Sc4Ru2PdGa (R-3m); DFT (r2SCAN); a-axis lattice constant: 4.583 Å; lattice parameter c: 22.61 Å
Ni<sub>6</sub>InSb (No. 187), neutral Sb<sub>Ni</sub> center (site 1 of 2), simulation box of 24 atoms; r2SCAN+rVV10; density of states N(E) averaged over approximately E<sub>F</sub> ± 0.4 eV: 0.692 states/eV per atom
LiMgH3 (R-3), (11-20) surface, 9.9 Å film; vdW-DF-cx; EA: 1.79 eV
Ru4Co5 (I4/mmm); HSEsol (remark: doubtful); volume: 12.2 A^3/atom